Formula & Space group & Method & Result \\
\hline
BaBi4O6Cl2 & I4/mmm & r²SCAN+rVV10 & B/G ratio 1.80; longitudinal elastic wave velocity (v$_{l}$) 3.47 km s⁻¹; transverse sound velocity 1.96 km s⁻¹; mean sound velocity v$_{m}$ 2.18 km s⁻¹; characteristic Debye temperature Θ 245 K; glass limit of κ$_{lat}$ 0.59 W/m·K \\
Pd$_{8}$TeSe$_{2}$ & C2/m & r2SCAN & lightness (L*) 77; color coordinate a* 0.00; colour coordinate b* 5; colour coordinate C* (CIELAB) 5 \\
Cu$_{10}$Fe$_{2}$Sb$_{4}$S$_{13}$ & I$\bar{4}$2m & r2SCAN & nearest-neighbour Cu–S distance 2.24 Å; nearest-neighbour Fe–S distance 2.24 Å; nearest-neighbour Sb–S distance 2.44 Å \\
HfPdZn$_{2}$ & F$\bar{4}$3m & r2SCAN & average QTAIM charge of Hf 1.57 e; average QTAIM charge of Pd -1.25 e; average QTAIM charge of Zn -0.16 e \\
KMnVTe$_{3}$ & P2$_{1}$/m & r²SCAN+rVV10 & b-axis electron effective mass 5.7 m₀; electron effective mass along a direction 2° from [001] 25 m₀ \\
PbS (lead sulphide) & Cmcm & r²SCAN+rVV10 & principal component of the electric field gradient at the lead site -24.7 ×10²¹ V/m²; Pb-site field-gradient asymmetry parameter 0.12; principal component of the electric field gradient at the sulfur site 0.63 ×10²¹ V/m²; S-site field-gradient asymmetry parameter 0.87; size of the S NMR quadrupolar coupling C$_{Q}$ 1.05 MHz; frequency of the uppermost S NQR line 0.589 MHz \\
RbCuBr$_{2}$F & P2$_{1}$/m & r²SCAN+U+rVV10 & occupation n_4p per Rb atom 6.0; barycentre of the filled part of the Rb 4p band referenced to the valence band edge E$_{v}$ -8.88 eV; occupation n_3d per Cu atom 9.3; barycentre of the filled part of the Cu 3d band referenced to the valence band edge E$_{v}$ -3.64 eV; occupation n_4p per Br atom 5.5; barycentre of the filled part of the Br 4p band referenced to the valence band edge E$_{v}$ -1.56 eV \\
Y2IrCuC & P4/mmm & r2SCAN & average Bader volume of Y 15.5 Å^3; average Bader volume of Ir 26.0 Å^3; average Bader volume of Cu 25.2 Å^3; average Bader volume of C 11.5 Å^3 \\